Q: What does hybrid DFT (HSE06) give for the orthorhombic Y₂BiSbO₈ (010) surface (space group Cmmm) (3.6 Å slab)?
A: The mean distance to the nearest neighbour is 2.072 Å, the distance between the film's outermost nuclei is 2.572 Å and the shortest distance between two atoms is 2.035 Å.